With PBEsol, we obtain for the (100) surface of Ca4PSbO (I4mm) (6.8 Å slab) a mean nearest-neighbor separation of 2.523 Å, a z_max − z_min of the slab's atomic positions of 5.017 Å and a minimum interatomic distance of 2.262 Å.
Calculations on the (100) surface of ordered In0.6Ga0.4P (I-4m2) (6.1 Å slab) with PBE yield a mean nearest-neighbor separation of 2.472 Å, a z_max − z_min of the slab's atomic positions of 4.668 Å and a minimum interatomic distance of 2.388 Å.
With PBE+D3(BJ), we obtain for a 2D form of Bi5SbTe9 (Cm) (layer number N = 1) a mean nearest-neighbor separation of 3.069 Å, a thickness d from the bottommost to the topmost atom of 7.603 Å, a lattice parameter a of 4.328 Å and a unit cell dimension b of 22.52 Å.
With PBEsol, we obtain for the (010) surface of orthorhombic palladium monogermanide (7.1 Å slab) a mean nearest-neighbor separation of 2.455 Å, a z_max − z_min of the slab's atomic positions of 5.257 Å and a minimum interatomic distance of 2.433 Å.
With PBEsol, we obtain for the (11-20) surface of Al2Ni (P-3m1) (7.0 Å slab) a mean nearest-neighbor separation of 2.388 Å, a z_max − z_min of the slab's atomic positions of 5.660 Å and a minimum interatomic distance of 2.328 Å.
With r2SCAN, we obtain for the (110) surface of CoNiGeSi (Pmm2) (8.9 Å slab) a mean nearest-neighbor separation of 2.321 Å, a z_max − z_min of the slab's atomic positions of 6.857 Å and a minimum interatomic distance of 2.223 Å.
Calculations on the (010) surface of TiAl2 (Cmmm) (12.0 Å slab) with LDA yield a mean nearest-neighbor separation of 2.678 Å, a z_max − z_min of the slab's atomic positions of 10.16 Å and a minimum interatomic distance of 2.633 Å.
Calculations on a 2D form of VSSe (P63mc) (3-layer slab) with PBE+D3(BJ) yield a mean nearest-neighbor separation of 2.379 Å, a thickness d from the bottommost to the topmost atom of 14.92 Å and an average spacing between neighboring layers of 5.928 Å.